First-principles data

| Compound | Symmetry | Case | Method | Remark | Result | measured |
|---|---|---|---|---|---|---|
| Bi1 Sb1 Te3 | R-3m | sheet, 2 monolayers | r2SCAN+D3(BJ) | - | ionization potential 4.94 eV | - |
| C1 Ge1 Si2 | P3m1 | point defect V_C⁰ (site 1 of 2), 32-atom supercell, referenced to the pure elements | PET-OMat-S (machine-learned potential) | - | formation enthalpy -1.12 eV | - |
| Hg3 Se1 Te2 | P3m1 | (11-20) surface, slab thickness = 9.0 Å | LDA | - | ionization potential 5.20 eV | - |
| TaMoS2Se2 | P3m1 | neutral Se vacancy (next to 3 Ta), 24-atom cell | PBE+D3(BJ) | - | average outward breathing displacement of the defect's nearest neighbours 0.149 angstrom; maximum atomic displacement in the host lattice 0.331 angstrom | - |
| Al1 O3 Y1 | R-3c | - | LAK | doubtful: it includes the strain energy of another functional's geometry | formation energy from the elements -3.64 eV atom⁻¹ | Al1 O3 Y1 (perovskite, Pnma): formation enthalpy = -1813.4 kJ/mol (298 K) |
| ordered In0.75Ga0.25Se | P3m1 | point defect S_Se (site 3 of 4), 1 out of 16 | PBE+D3(BJ) | - | cell length a 3.950 angstrom; cell length c 16.68 angstrom; average bond length at the dopant site (3 nearest neighbors) 2.541 angstrom; per-atom volume change ΔV/V0 -0.624 % | - |
| 1T-PtSe2 | P-3m1 | sheet, 2 monolayers | r2SCAN | - | CBM depth below vacuum 4.69 eV | - |
| N1 Ta1 V1 | P4/nmm | point defect Vac_Ta⁰, 24-atom supercell, referenced to the pure elements | PET-OMAD-S (machine-learned potential) | - | formation enthalpy 3.09 eV | - |
| Ge1 Sc2 Se1 Te3 | Imm2 | - | LDA | doubtful: it includes the strain energy of another functional's geometry | formation energy from the elements -0.90 eV atom⁻¹ | - |
| CaCl2-type CaBr2 | Pnnm | (001) surface, 8.6 Å film | optB86b-vdW | - | ionization potential 6.91 eV | - |
| MoW2Sn6 | C222 | - | PBEsol | doubtful: it includes the strain energy of another functional's geometry | enthalpy of mixing ΔH_mix from the P6222 end members MoSn2 and WSn2 -2.818 meV per atom | - |
| Mg8 S3 Se4 Te1 | R-3m | - | PET-OMAD-S (machine-learned potential) | - | formation energy from the elements -1.25 eV atom⁻¹ | - |
| Sb1 Zr1 | - | (001) film, ≈8 Å thick, Sb → As substitution at the outermost Sb sites | PBEsol | - | density of states N(E) averaged over approximately EF ± 0.2 eV 0.571 states/eV per atom | - |
| CdI2-type HfS2 | - | sheet, 1 monolayer | LDA | - | CBM depth below vacuum 5.43 eV | - |
| B2 Rb2 S5 Se1 | P2_1 | - | r2SCAN | - | mass per unit volume 2.931 g/cm³; ⟨dNN⟩ 2.231 angstrom; cell length a 5.836 angstrom; b lattice parameter 12.11 angstrom; cell length c 7.135 angstrom; ∠(a, c) of the conventional cell 104.1 ° | - |
| B2 Fe1 Ti1 | Pmn2_1 | - | PBE | not the ground state | density of states N(E) averaged over approximately EF ± 0.4 eV 0.550 states/eV per atom; spin polarization ratio near the Fermi energy 2.49 %; largest local magnetic moment (spin contribution) 1.357 μ_B | - |
| epsilon-Ti2N | P4_2/mnm | (001) surface, slab thickness = 4.5 Å | LDA | - | density of states N(E) averaged over approximately EF ± 0.2 eV 1.090 states/eV per atom | - |
| MgGaAlO4 | Imma | neutral H interstitial, 28-atom cell, from the pure elements | PBE+D3(BJ) | doubtful: it includes the strain energy of another functional's geometry | formation enthalpy 3.26 eV | - |
| Ge2 Sb1 Sc1 Se5 | P3m1 | - | HSE06 | - | calculated band gap Eg 0.99 eV | - |
| Pt1 Sn2 Zn1 | P-3m1 | (10-10) surface, slab thickness = 3.8 Å | PBEsol | - | work function 4.33 eV | - |
| Co1 Ru1 Sb2 Si2 | R3m | - | SevenNet-l3i5 (machine-learned potential) | - | V/N 17.3 Å³/atom | - |
| Mo1 Se8 Ta1 W2 | Pmm2 | point defect W_Se⁰ (site 1 of 4), 24-atom supercell, referenced to the pure elements | optB88-vdW | doubtful: it includes the strain energy of another functional's geometry | formation enthalpy 4.09 eV | - |
| Ga2AlAs3 | P3m1 | neutral As vacancy (next to 1 Al and 3 Ga), 24-atom cell, from the pure elements | PBEsol+D3(BJ) | doubtful: it includes the strain energy of another functional's geometry | formation enthalpy 3.48 eV | - |
| Mg1 S1 Se1 Zn1 | I2_12_12_1 | - | PBE+D3(BJ) | doubtful: the cell isn't fully relaxed | formation energy from the elements -1.02 eV atom⁻¹ | - |
| Al1 Ge1 Na3 Se1 | Ima2 | - | PBEsol | - | V/N 24.7 Å³/atom | - |
| Mg3ZnIn2 | P-62m | (010) surface, 19.9 Å film | PBE | - | surface formation energy 0.56 J/m^2 | - |
| Br4 Ti1 | P2/c | - | HSE06 | - | calculated band gap Eg 2.77 eV | - |
| Ca3 N1 P1 | Pnma | - | PBEsol | - | calculated band gap Eg 1.17 eV | - |
| Nb2AsP | Imm2 | S substituting for As, 1 in 9 | r2SCAN | - | density of states N(E) averaged over approximately EF ± 0.4 eV 0.259 states/eV per atom | - |
| Al4 Cd1 O8 Zn1 | Amm2 | - | SevenNet-0 (machine-learned potential) | - | V/N 9.4 Å³/atom | - |
| ordered Ta0.25Nb0.75P | Pmm2 | - | revTPSS | - | density of states N(E) averaged over approximately EF ± 0.4 eV 0.310 states/eV per atom | - |
| Bi1 Sb1 Sn1 Te4 | R3m | sheet, 1 monolayer | r2SCAN | doubtful | ionization potential 5.07 eV | - |